First-principles data

Task: estimate the PBEsol result for Zr4Ru (space group P-1).
Answer: volume 19.9 A^3/atom

Q: What does r²SCAN give for Sc4Pd2HgIn (space group C2/m)?
A: The volume is 20.0 A^3/atom.

Q: What does r²SCAN give for MnPt4Co3Ni (space group Imm2)?
A: The volume is 13.4 A^3/atom.

Q: What does PET-OMat-S (machine-learned potential) give for ordered Ta0.5Nb0.5Sn2 (space group I422)?
A: The volume is 22.9 A^3/atom.